## strontium zinc bismuth antimonide SrZnBiSb (#139), (100) face, 9.0 Å thick
SG4 results
remark: doubtful: it includes the strain energy of another functional's geometry
surface energy σ: 0.52 J/m2

## MgVRu2 intermetallic (#123), (110) face, 8.4 Å thick
PET-MAD-S 1.6 (machine-learned potential) results
surface energy σ: 2.40 J/m2

## HfZr3VN5 (I4mm), (110) surface, 9.0 Å film
PBEsol results
remark: not the ground state
surface energy σ: 1.48 J/m2

## scandium palladium germanide Sc3PdGe3 (#12), (001) face, 12.3 Å thick
r²SCAN results
surface energy σ: 1.37 J/m2

## CaY2Cu intermetallic (#123), (110) face, 7.4 Å thick
PET-OMAD-S (machine-learned potential) results
surface energy σ: 0.76 J/m2

## BaMg2Ga6 intermetallic (#71), (100) face, 6.5 Å thick
AM05 results
remark: doubtful: it includes the strain energy of another functional's geometry
surface energy σ: 0.83 J/m2

## W5Mo intermetallic (#12), (110) face, 12.0 Å thick
r²SCAN+SOC results
remark: doubtful: it includes the strain energy of another functional's geometry
surface energy σ: 4.00 J/m2

## TiVZn4 (P4/mmm), (110) surface, 3.8 Å film
PBEsol+SOC results
surface energy σ: 1.61 J/m2

## rubidium calcium antimonide RbCaSb (#129), (100) face, 13.3 Å thick
HSE06 results
surface energy σ: 0.44 J/m2

## calcium bismuth fluoride CaBi2F8 (#139), (101) face, 10.0 Å thick
HSE06 results
surface energy σ: 0.23 J/m2

## pyrite palladium diselenide, (010) face, 12.0 Å thick
vdW-DF-cx results
remark: doubtful: it includes the strain energy of another functional's geometry
surface energy σ: 0.51 J/m2

## Ti3Ni3Ge2Si (#189), (10-10) face, 5.3 Å thick
HSE06 results
remark: doubtful: it includes the strain energy of another functional's geometry
surface energy σ: 2.49 J/m2